Crystal; Space group; Case; Functional; Remark; Result
ZnGaInO4; P2/m; Al-O pair (Al_Ga–O_i), Ga and Zn ordered in rows, charge +2, C1 symmetry, local vibrational mode: the highest of 5; DFT (r2SCAN); its lab check passed, but had no case like this; "harmonic wavenumber 898 cm-1; harmonic wavenumber (¹⁸O in place of ¹⁶O at the defect's O) 868 cm-1; harmonic wavenumber (¹⁸O in place of ¹⁶O at an O 1.44 Å from the defect's O) 884 cm-1"
wurtzite ZnO; P63mc; N on O's site next to Si on Zn's site, charge +1, atom: N with 1 Si at 1.69 Å and 3 Zn at 1.99 Å, part of the defect; r²SCAN ΔSCF; such values missed their lab check; "core-level N 1s binding-energy shift (relative to N on O's site at charge -1) 1.91 eV; initial-state part of the N 1s shift (relative to N on O's site at charge -1) 1.47 eV; final-state (screening) part of the N 1s shift (relative to N on O's site at charge -1) 0.44 eV"
gaseous AlH(vinyl)⁻; -; singlet, anion of: hydrido(vinyl)aluminium; ωB97X-D3(BJ); -; "zero-point energy 1.235 eV; lowest harmonic wavenumber 92 cm-1; highest harmonic wavenumber 3126 cm-1"
gas-phase bond fission of RhClBr2 yielding RhClBr + Br; -; -; CCSD(T)//ωB97X-D3(BJ); "not checked against measurements; a ground state's spin is unsure"; bond dissociation energy at 0 K 1.76 eV